According to DFT (r2SCAN), rhombohedral ordered Ga0.6Al0.4P0.4Sb0.6 (R3m, no. 160) (shear strain of +4.5% between the [11-20] and [1-100] directions) has a lowest optical phonon at the zone centre (negative if imaginary) of 37.31 cm⁻¹.
According to WC, cubic MgZrAuAg intermetallic (F-43m, no. 216) has a lowest optical phonon at the zone centre (negative if imaginary) of 97.22 cm⁻¹.